Computed values

[harmonic transition-state theory on optB88-vdW//rev-vdW-DF2] elementary step CH3C(CH2)(O)C(CH)CH2* + * → CH3C(CH)(O)C(CH)CH2* + H* on Ru(10-11) (remark: the same calculation in rev-vdW-DF2 missed its lab check on barriers): log10 k_fwd (s⁻¹) at 200 °C = 6.9, log10 k_fwd (s⁻¹) at 300 °C = 8.0, log10 k_fwd (s⁻¹) at 400 °C = 8.8, 300 °C reverse rate constant per site at unit coverages, log10(k/s⁻¹) = 7.8
[harmonic transition-state theory on RPBE//rev-vdW-DF2] the reaction C2H4* → 2 CH2* on Mo(111): log10 k_fwd (s⁻¹) at 200 °C = 2.7, log10 k_fwd (s⁻¹) at 300 °C = 4.5, log10 k_fwd (s⁻¹) at 400 °C = 5.8, 300 °C reverse rate constant per site at unit coverages, log10(k/s⁻¹) = 4.4, log10 of the reaction probability per gas-surface collision at 300 °C = -5.1
[harmonic transition-state theory on rev-vdW-DF2] the reaction CCHCHCHCHC* → CCHCHCCHC* + H* on Rh(111) (remark: this method missed its lab check on barriers): log10 k_fwd (s⁻¹) at 200 °C = 6.1, log10 k_fwd (s⁻¹) at 300 °C = 7.5, log10 k_fwd (s⁻¹) at 400 °C = 8.4, 300 °C reverse rate constant per site at unit coverages, log10(k/s⁻¹) = 7.3